{"compound": "zinc-blende GaP", "space_group": "F-43m", "system": "(001) biaxial strain, ε = +1%", "observed": "GaP (F-43m): electron mass 0.25 m_e (n-type, cyclotron mass, B along [100], pulsed-field cyclotron resonance)", "method": "DFT (r2SCAN)", "effective mass of electrons [m_e]": 0.31}
{"compound": "zinc-blende GaN", "space_group": "F-43m", "observed": "electron mass 0.15 m_e (zincblende)", "method": "DFT (PBEsol)", "effective mass of electrons [m_e]": 0.16}
{"compound": "GaAlP2", "space_group": "P-4m2", "method": "DFT (PBE)", "remark": "doubtful", "effective mass of electrons [m_e]": 0.35}
{"compound": "alpha-GeTe", "system": "at a pressure of 1.5 GPa", "method": "DFT (PBEsol)", "remark": "doubtful: the gap is so narrow that the bands may be inverted", "effective mass of electrons [m_e]": 0.07}
{"compound": "HfSiC2", "space_group": "P3m1", "system": "(0001) biaxial strain, ε = -1.6%", "method": "TASK", "effective mass of electrons [m_e]": 0.36}
{"compound": "zinc-blende InP", "system": "uniaxial strain ∥ [111]: +2.4%", "observed": "unstrained InP (zincblende, F-43m): electron mass 0.077 m_e (300 K)", "method": "PBE+D3(BJ)", "effective mass of electrons [m_e]": 0.04}
{"compound": "cubic BAs", "space_group": "F-43m", "system": "+3% biaxial strain in the (001) plane, other dimensions held", "method": "DFT-LDA", "effective mass of electrons [m_e]": 0.30}
{"compound": "Ca2AsBr", "space_group": "R-3m", "method": "DFT-LDA", "effective mass of electrons [m_e]": 0.40}
{"compound": "rutile SnO2", "space_group": "P42/mnm", "system": "(001) biaxial strain, ε = -2.4%", "observed": "unstrained SnO2 (P42/mnm): electron mass 0.3 m_e (density-of-states)", "method": "DFT (r2SCAN)", "effective mass of electrons [m_e]": 0.22}
{"compound": "wurtzite CdSe", "system": "(0001) biaxial strain, ε = -2%", "observed": "unstrained CdSe (P63mc): electron mass 0.13 m_e (mean value)", "method": "r²SCAN+rVV10", "effective mass of electrons [m_e]": 0.10}
{"compound": "zinc-blende AlP", "space_group": "F-43m", "system": "at a pressure of 0.5 GPa", "method": "DFT-LDA", "effective mass of electrons [m_e]": 0.31}
{"compound": "hexagonal CdS", "observed": "electron mass 0.21 m_e (average weighted mass)", "method": "DFT (PBE)", "effective mass of electrons [m_e]": 0.13}
{"compound": "LuYO3", "space_group": "P3m1", "method": "SCAN", "effective mass of electrons [m_e]": 0.80}
{"compound": "fluorite CaF2", "system": "at a pressure of 8 GPa", "method": "DFT (r2SCAN)", "effective mass of electrons [m_e]": 0.57}
{"compound": "SrFI", "space_group": "P4/nmm", "system": "keeping the BaFI lattice", "method": "DFT (PBEsol)", "effective mass of electrons [m_e]": 0.29}
{"compound": "TlBiS2", "space_group": "R-3m", "method": "DFT (r2SCAN)", "effective mass of electrons [m_e]": 0.19}
{"compound": "spinel Mg2GeO4", "method": "AM05", "effective mass of electrons [m_e]": 0.31}
{"compound": "Be2CaP2", "space_group": "P-3m1", "method": "r²SCAN+D3(BJ)", "effective mass of electrons [m_e]": 0.42}
{"compound": "antifluorite Li2Se", "space_group": "Fm-3m", "system": "+1.6% strain along [001], no Poisson relaxation", "method": "DFT (PBEsol)", "effective mass of electrons [m_e]": 0.37}
{"compound": "iron pyrite (FeS2)", "system": "at a pressure of 20 GPa", "method": "DFT (PBEsol)", "remark": "doubtful: the gap is so narrow that the bands may be inverted", "effective mass of electrons [m_e]": 0.30}
{"compound": "AlScYN3", "space_group": "P3m1", "method": "PW91", "effective mass of electrons [m_e]": 0.29}
{"compound": "AgHF2", "space_group": "R-3m", "method": "DFT (PBEsol)", "effective mass of electrons [m_e]": 0.55}
{"compound": "ordered Sn0.25Si0.75O2", "space_group": "Immm", "method": "DFT (r2SCAN)", "effective mass of electrons [m_e]": 0.36}
{"compound": "zinc-blende ZnS", "space_group": "F-43m", "observed": "electron mass 0.34 m_e (zincblende, average mass at zone centre)", "method": "DFT (PBEsol)", "effective mass of electrons [m_e]": 0.17}